Simulation summary

Crystal; Symmetry; Theory; L* value; a* value; CIE 1976 b* coordinate; C*ab
Ca2BN2; No. 139; DFT (r2SCAN); 64; -23; 27; 35
SrNi3In2; P6/mmm; DFT (r2SCAN); 72; 11; 3; 12
ordered FeGe0.5Si0.5; No. 123; DFT (r2SCAN); 77; 5; 2; 5
Pt6CrW; No. 123; DFT (r2SCAN); 82; 0.00; -2; 2
CuPd4Y2As3; No. 115; DFT (r2SCAN); 74; 2; 3; 4
Ta5B2P; No. 140; DFT (r2SCAN); 77; 1; 4; 4
Cu3Pt2Y; No. 191; DFT (r2SCAN); 81; -1; 7; 7
CuPrGe2; No. 63; DFT (r2SCAN); 80; 0.00; 5; 5
Sc3CoSn; P63/mmc; DFT (r2SCAN); 78; 1; -2; 2
AgRh2Mg3; No. 65; DFT (r2SCAN); 82; -1; 9; 9
Mo2WTe4S2; No. 156; r2SCAN+rVV10; 69; 7; -2; 7
Sr2PtGa3; P-6m2; DFT (r2SCAN); 78; -8; 4; 9
Zn3Ir; No. 59; DFT (r2SCAN); 80; 0.00; 5; 5
PtZnSr2O6; No. 148; DFT (r2SCAN); 39; 12; -9; 15
AuV2TaN; No. 123; DFT (r2SCAN); 77; 0.00; -1; 1
TlPdNd; No. 189; DFT (r2SCAN); 77; 5; 1; 5
SnAg2Pd5; No. 139; DFT (r2SCAN); 83; 0.00; 5; 5
Pt4PdTi; No. 65; DFT (r2SCAN); 86; -2; 2; 3
AlGa2Cu5; No. 139; DFT (r2SCAN); 85; 0.00; 3; 3
AgRh5Mg2B2; No. 127; DFT (r2SCAN); 79; -1; 5; 5
Cu2YCa; No. 225; DFT (r2SCAN); 71; -4; 10; 11
WPt5; P-62m; DFT (r2SCAN); 83; 0.00; 1; 1
Zr2TiNiIr2Al3; Amm2; DFT (r2SCAN); 78; 0.00; 2; 2
Al5Sr3Ba2Ge; No. 187; DFT (r2SCAN); 78; -3; 6; 6